First-principles data

1. amorphous In-Zn oxide (In:Zn = 5:1), O atom (bonded to 3 In and 1 Zn; 2.61 Å from the defect) at an O vacancy holding one H (charge +1; as H on metal; the missing O was bonded to 4 In; nearest metals In at 2.2 Å, In at 2.3 Å, In at 2.5 Å, In at 2.7 Å and Zn at 2.9 Å): HSE06 on r2SCAN geometries (remark: such values missed their lab check; a learned potential made the glass) C_Q(¹⁷O) -1.57 MHz
2. W at the Rh(111)‖3C-SiC(111) coincidence interface, SiC being Si-terminated, one impurity atom per 0.75 nm², near-coincidence match of 4:3 surface cells, in-plane rotation 30°, misfit accommodated by straining SiC 0.7% and 0.7%: r²SCAN (remark: this method missed its lab check; an idealized interface, with no sites tried inside the SiC; the conductor would break within itself first) Rice-Wang strengthening energy per solute atom (positive = strengthening, negative = embrittling), solute remaining on the Rh surface -0.30 eV, change in work of separation per unit area (solute on the Rh fracture surface) -0.06 J m⁻²
3. an isolated pair of neutral Sr and Au atoms, lowest electronic state found, relative to the separate atoms: scalar-relativistic Hartree-Fock (remark: not checked against measurements) E_int at R = 1.4 Å 45.36 eV, E_int at R = 1.5 Å 30.38 eV, E_int at R = 1.6 Å 20.44 eV, E_int at R = 1.8 Å 9.314 eV, E_int at R = 2 Å 4.008 eV, E_int at R = 2.2 Å 1.293 eV
4. 4L MoS₂ with the stacking sequence AbA/BcB/CaC/AcA, anion positions in capital letters, lowest atomic plane first: LDA (remark: not checked against measurements) valence-band maximum (VBM) vs. vacuum above the slab -5.486 eV, conduction band edge E_c relative to the vacuum level on the upper side -4.642 eV